Calculated properties

O-vacancy defect in a-InGaZnO<sub>4</sub> cooled at 270 K ps⁻¹, 168-atom sample no. 8 / HSE06 (relaxed in HSE06) (remark: a learned potential made the glass; not checked against measurements; corrected for the glass's own relaxation) / effective long-range hopping barrier with the deepest site as energy zero, charge +2 1.30 eV
oxygen vacancy in amorphous Ga<sub>2</sub>O<sub>3</sub>, 180-atom sample no. 6 / HSE06 (remark: a learned potential made the glass; not checked against measurements; corrected for the glass's own relaxation) / effective long-range hopping barrier with the deepest site as energy zero, charge +2 1.78 eV